Crystal & Case & Theory & Zr–N interatomic distance (3 closest N neighbours) [angstrom] & Longitudinal force constant Φ$_L$(Zr–N) for the 3 N atoms nearest to Zr [eV/Å²] & Distance between Zr and its 4th closest N neighbour [angstrom] & Spring constant along the line from zirconium to the 4th closest nitrogen atom [eV/Å²] \\
\hline
wurtzite AlN & Zr replacing Al, charge state -1, 2 unpaired electrons & r2SCAN meta-GGA & 2.13 & 11.5 & 2.34 & 5.3 \\